DFT results

Within HSEsol, Ge2 P3 Rb1 Si1 (space group Pmc2₁) is found to have a formation energy from the elements of -0.3 eV/atom.
Sc4V2O11 (space group P-1) was studied in r2SCAN+U, where its bulk modulus K equals 114 GPa.
Within HSE, (NH4)6Rb3Mg7Ru2F27 (space group R-3) is found to have a calculated Eg of 4.2 eV.
Ge1 Na2 S4 Zn1 (space group Pc) was studied in r²SCAN, where its calculated density equals 2.81 g/cm^3, its energy relative to competing phases equals 20 meV atom⁻¹ and its energy of cohesion equals 3.39 eV/atom.